DFT results

| Compound | Case | Method | Remark | Result |
|---|---|---|---|---|
| methyl-functionalized amorphous SiO₂ (model of SiOCH) with 2.8 Si-CH₃/nm² and 1.4 OH/nm² | reaction [C3H8Si]H* + RuO4 → [C3H8Si]ORuO2(OH)* at a full inhibitor layer of (dimethylamino)trimethylsilane (bound by SiMe3(NMe2) + H* → SiC3H9* + C2H7N; 0.7 per nm²), 10 Pa gas pressure, 1.45 nm² cell | transition-state theory on rev-vdW-DF2//r²SCAN+rVV10 | not checked against measurements; an unconfirmed saddle; one patch of a glass that a learned potential made; the slab may have a lower form; with estimated vibrations | Arrhenius activation energy for reaction from the adsorbed state (250 °C) 1.18 eV; log k (base 10, k in s⁻¹) for the surface reaction from the adsorbed state at 250 °C 0.4; log10(k_rev/s⁻¹) at 250 °C 1.2; log10 of the one-way (forward) rate per site in s⁻¹ at 250 °C, with no reverse reaction -7.3 |
| a-Si₃N₄ with an areal density of 4.3 per nm² for NH₂ and 4.3 per nm² for NH | reaction FC6H4NH2 → C6H5FN* + H* (by N-H scission, opening one of the surface's Si-N bonds), 10 Pa gas pressure, 1.16 nm² cell | transition-state theory on HSE06-D3(BJ)//r²SCAN+rVV10 | r2SCAN+rVV10 missed its lab check on sticking probabilities; a lower path may exist; its edge-sharing tetrahedra may be unusually reactive; one patch of a glass that a learned potential made; the adsorbed and transition states count from slightly different forms of the surface; the slab has a lower form | Arrhenius activation energy for reaction from the adsorbed state (250 °C) 1.47 eV; log k (base 10, k in s⁻¹) for the surface reaction from the adsorbed state at 250 °C -2.1; log10 of the one-way (forward) rate per site in s⁻¹ at 250 °C, with no reverse reaction -6.8 |
| Ru(0001) (clean surface) | reaction Ru(cymene)(chd) → C16H21Ru* + H* (by C-H scission; Ru(cymene)(chd) = (1,3-cyclohexadiene)(p-cymene)ruthenium) at a full inhibitor layer of butanethiol (bound by BuSH → C4H9S* + ½ H2; 5.7 per nm²), 10 Pa gas pressure, 1.57 nm² cell | transition-state theory on rev-vdW-DF2//r²SCAN+rVV10 | not checked against measurements; from a constrained structure, not a true saddle; with estimated vibrations | Arrhenius activation energy for reaction from the adsorbed state (250 °C) 6.78 eV; log k (base 10, k in s⁻¹) for the surface reaction from the adsorbed state at 250 °C -53.0; log10 of the reaction probability per surface collision at 250 °C -67.4 |